crystal; space group; case; theory; theoretical electronic band gap [eV]
C5H8F4N2O; C2/c, No. 15; +1.5% biaxial strain in the (001) plane, other dimensions held; DD-r2SCANH; 9.5
PbZn3S4; R3m, No. 160; -; HSE06; 1.4
Ba4PbBr10; I4/m; -; PBE0; 5.5
Sr3B2O6; R-3c, No. 167; -; DD-r2SCANH; 7.9